Computed values

Task: estimate the SevenNet-0 (machine-learned potential) result for MgCu3O4 (Cm).
Answer: G_VRH 16.88 GPa, Young's modulus E in the Hill approximation 48.30 GPa, ν_VRH 0.431, polycrystalline longitudinal elastic wave velocity vl 5.321 km s⁻¹, polycrystalline transverse sound velocity 1.857 km s⁻¹ and Debye temperature derived from elastic moduli 275.8 K

Task: estimate the PET-OMat-S (machine-learned potential) result for orthorhombic Sc2ZrNbAg4 (Pmm2, #25).
Answer: G_VRH 28.09 GPa, Young's modulus E in the Hill approximation 76.52 GPa, ν_VRH 0.362, polycrystalline longitudinal elastic wave velocity vl 4.153 km s⁻¹, polycrystalline transverse sound velocity 1.932 km s⁻¹ and Debye temperature derived from elastic moduli 240.8 K